DFT results

We ran PET-MAD-S 1.6 (machine-learned potential) on Pt₅LiAg₂ in I4/mmm (-1.5% biaxial strain in the (001) plane) and found that its E(ε) − E(0) is 4.253 meV atom⁻¹ and its mean in-plane stress σ_∥ (positive = tensile) is -3.085 GPa.